First-principles data

## 1L-SnS/In (101) interface
r²SCAN+rVV10 with HSE06 band edges results
remark: this method failed a lab check: a barrier's change between two contacts, against spectra
Schottky barrier height for electrons: 0.725 eV
Schottky barrier height for holes: 1.41 eV

## P42/mnm GeO2(100) on P4mm BaTiO3(100)
r²SCAN+rVV10 with HSE06 band edges results
valence-band offset (GeO₂ minus BaTiO₃): -0.819 eV
conduction-band offset (GeO₂ minus BaTiO₃): -0.353 eV

## R3c BiFeO3(11-20) on Fd-3m MgAl2O4(110)
r²SCAN+rVV10 results
work of separation: 2.84 J m-2
d_min (film–substrate): 1.81 Å
interface dipole potential step ΔV: 0.164 eV

## CsAu (110) [Pm3̄m] grown on Mg₂Sn (110) [Fm3̄m], coincidence cell 2
r²SCAN+rVV10 with HSE06 band edges results
valence-band offset (CsAu minus Mg₂Sn): -1.51 eV
conduction-band offset (CsAu minus Mg₂Sn): -0.480 eV

## TiAlN₂ (001) [P4/mmm] [rock salt (100)] on top of ScAuSn (110) [F4̄3m], coincidence cell 2
r²SCAN+rVV10 with HSE06 band edges results
remark: this method failed a lab check: a barrier's change between two metals on one substrate
Schottky barrier height for electrons: 0.334 eV
Schottky barrier height for holes: -0.179 eV

## NbN (100) [Fm3̄m] on top of ZnTe (100) [F4̄3m]
r²SCAN+rVV10 with HSE06 band edges results
remark: this method failed a lab check: a barrier's change between two metals on one substrate
Schottky barrier height for electrons: 0.808 eV
Schottky barrier height for holes: 1.23 eV

## Ia-3d Y3Al5O12(110) on F-43m ScNiSb(110)
r²SCAN+rVV10 with HSE06 band edges results
valence-band offset (Y₃Al₅O₁₂ minus ScNiSb): -4.72 eV
conduction-band offset (Y₃Al₅O₁₂ minus ScNiSb): 1.16 eV

## YNiBi (110) [F4̄3m] grown on MgSe (100) [Fm3̄m]
r²SCAN+rVV10 results
work of separation: 0.786 J m-2
d_min (film–substrate): 2.63 Å
interface dipole potential step ΔV: 0.324 eV

## TiW (111) [Fd3̄m] [bcc (111)] grown on Bi₂Te₃ (0001) [R3̄m]
r²SCAN+rVV10 results
remark: this method failed a lab check: work of separation
work of separation: 1.86 J m-2

## CdS (101̄0) [P6₃mc] grown on La₂O₂Te (101) [I4/mmm], coincidence cell 2
r²SCAN+rVV10 with HSE06 band edges results
valence-band offset (CdS minus La₂O₂Te): -1.41 eV
conduction-band offset (CdS minus La₂O₂Te): -1.83 eV

## Pmmn CuTe(001) on Fm-3m Co2FeGa(100)
r²SCAN+rVV10 results
work of separation: 1.64 J m-2
d_min (film–substrate): 2.44 Å
Φ(CuTe) − Φ(Co₂FeGa): 0.454 eV

## MoO₂ (100) [P4₂/mnm] grown on LaRh₂ (111) [Fd3̄m]
r²SCAN+rVV10 results
work of separation: 2.44 J m-2
d_min (film–substrate): 2.12 Å
Φ(MoO₂) − Φ(LaRh₂): 3.21 eV

## ordered ZnSe₀.₂₅S₀.₇₅ in P4̄3m, No. 215
G0W0 from r²SCAN (with r²SCAN's spin-orbit coupling added) results
calculated direct bandgap Eg,dir (G0W0 with SOC): 3.30 eV
smallest vertical gap minus band gap by single-shot GW including spin-orbit effects: 0.00 eV

## PdSb₂ (110) [Pa3̄] grown on Sn (100) [I4₁/amd]
r²SCAN+rVV10 results
work of separation: 1.41 J m-2
d_min (film–substrate): 2.68 Å
Φ(PdSb₂) − Φ(Sn): 0.281 eV

## P-31c Ti6O(10-11) on C2/m CuAl(11-2)
r²SCAN+rVV10 results
work of separation: 3.67 J m-2
d_min (film–substrate): 2.40 Å
Φ(Ti₆O) − Φ(CuAl): -0.771 eV

## interface of In₀.₄₃₇₅Al₀.₁₈₇₅Ga₀.₃₇₅P with GaAs (substrate: GaAs(110))
HSE06 + spin-orbit coupling results
conduction-band offset (GaAs minus In₀.₄₃₇₅Al₀.₁₈₇₅Ga₀.₃₇₅P): -0.297 eV
valence-band offset (In₀.₄₃₇₅Al₀.₁₈₇₅Ga₀.₃₇₅P minus GaAs): -0.583 eV
calculated band gap of In₀.₄₃₇₅Al₀.₁₈₇₅Ga₀.₃₇₅P: 2.18 eV
calculated band gap of GaAs: 1.30 eV